Calculated properties

According to HISS+SOC, SrPb₅Te₆ (space group C2/m) (at the lattice parameters of SrSn₅Te₆) has a calculated direct gap Eg,dir of 0.614 eV.